First-principles data

gaseous CrO(NH2)(OH)Cl2
functional: PW6B95-D3(BJ)//ωB97X-D3(BJ)
remark: spin-contaminated; hybrids probably favor this open-shell state too much
energy of the triplet relative to the singlet: -1.5 kJ/mol

gaseous Mo(cyclo[NSiH2NHSiH2])(N(CH3)2)3
functional: PBE0-D3(BJ)//ωB97X-D3(BJ)
energy of the triplet relative to the singlet: 28.0 kJ/mol

gaseous RhH(O)(CO)3
functional: ωB97M-V//ωB97X-D3(BJ)
remark: a species has a lower, rearranged form
energy of the triplet relative to the singlet: 42.1 kJ/mol

gaseous Ni(NH2NH)(dmap), dmap: 1-dimethylamino-2-propoxide
functional: r²SCAN-D4//ωB97X-V
energy of the triplet relative to the singlet: 34.8 kJ/mol

gaseous Mo(NH2)4
functional: r²SCAN-D4//ωB97X-D3(BJ)
energy of the triplet relative to the singlet: 14.5 kJ/mol

gaseous Co(CH3)(CO)3
functional: PBE0-D3(BJ)//ωB97X-D3(BJ)
energy of the triplet relative to the singlet: 10.3 kJ/mol

gaseous RuO(HCOO)F3
functional: r²SCAN-D4//ωB97X-D3(BJ)
energy of the triplet relative to the singlet: 17.3 kJ/mol